1. Co2Ag3Ir3 in Amm2: DFT (PBEsol) near-Fermi-level density of states (DOS, window half-width ≈ 0.2 eV) 1.202 states/eV per atom, spin polarisation in the vicinity of the Fermi level -14.58 %, largest on-site spin moment 1.328 Bohr magnetons
2. Ba2N (dibarium nitride) in R-3m: vdW-DF3-opt2 heat of formation -0.59 eV per atom
3. Be4FeSn in F-43m: BEEF-vdW bulk modulus B0 144 GPa
4. MnFeCo3Ni2Pd in C2/c: HSE06 hybrid DFT near-Fermi-level density of states (DOS, window half-width ≈ 0.4 eV) 0.245 states/eV per atom, spin polarisation in the vicinity of the Fermi level -18.58 %, largest on-site spin moment 3.975 Bohr magnetons
5. WGe2 (tungsten digermanide) in P6222: SCAN atomic volume 14.8 A^3/atom
6. BeCP2 in I-42d: HSE06 hybrid DFT computed VBM–CBM gap 1.59 eV
7. LaCoSiP in P4/nmm: DFT (PBEsol) bulk modulus B0 101 GPa
8. As4SnS8 in F-43m, at 4.5 GPa: DD-r2SCANH computed VBM–CBM gap 1.42 eV
9. BaCaCdSb2 in Cmc21, +3% uniaxial strain along [100], other dimensions held: r2SCAN meta-GGA strain energy 7.328 meV/atom, longitudinal stress in uniaxial tension (+) or compression (−) 2.330 GPa
10. CMn2 in P-3m1: DFT (PBEsol) atomic volume 9.5 A^3/atom
11. rhombohedral KNbO3 in R3m, -3% biaxial strain in the (11-20) plane: r2SCAN meta-GGA strain energy 20.76 meV/atom, avg. in-plane stress (+ = tension) -9.627 GPa
12. Mn3Ga in P63/mmc: WC net spin moment 0.80 μ_B/atom; vs experimental value: Mn3Ga (tetragonal D0_22, I4/mmm): saturation moment per atom 0.25 μB (approximate value)